{"compound": "Zr4HfC5", "space_group": "C2/m", "system": "Vac_Zr[0] (site 2 of 2), 30 atoms per supercell, pure elements as reference", "method": "SevenNet-0 (machine-learned potential)", "formation energy [eV]": 8.2}
{"compound": "In3PtTi12", "space_group": "P4/mmm", "system": "Vac_Ti[0] (site 4 of 5), 32 atoms per supercell, pure elements as reference", "method": "PBEsol", "formation energy [eV]": 1.7}
{"compound": "CuNi4Y2P3", "space_group": "P-4m2", "system": "Y_Cu[0], 40 atoms per supercell, pure elements as reference", "method": "HSE06", "remark": "doubtful: it includes the strain energy of another functional's geometry", "formation energy [eV]": 1.0}
{"compound": "MnTi2O4", "space_group": "I41/amd", "system": "neutral Mn vacancy, 28-atom cell, from the pure elements", "method": "r2SCAN", "remark": "doubtful: it includes the strain energy of another functional's geometry", "formation energy [eV]": -0.4}
{"compound": "Bi2In2CuAg", "space_group": "F222", "system": "Vac_Ag[0], 36 atoms per supercell, pure elements as reference", "method": "SevenNet-l3i5 (machine-learned potential)", "formation energy [eV]": 0.0}
{"compound": "Cu2Rh4B3", "space_group": "Amm2", "system": "Vac_Rh[0] (site 2 of 4), 36 atoms per supercell, pure elements as reference", "method": "PBEsol", "formation energy [eV]": 2.7}
{"compound": "Rh2Sb", "space_group": "Pnma", "system": "Vac_Rh[0] (site 2 of 2), Rh-rich limit, 24-atom supercell", "method": "OFR2", "remark": "doubtful: it includes the strain energy of another functional's geometry", "formation energy [eV]": 0.5}
{"compound": "Pt3Se4Te2", "system": "Vac_Pt[0] (next to 3 Se and 3 Te) in a sheet, 27 atoms per supercell, pure elements as reference", "method": "vdW-DF2", "remark": "doubtful: it includes the strain energy of another functional's geometry", "formation energy [eV]": 1.9}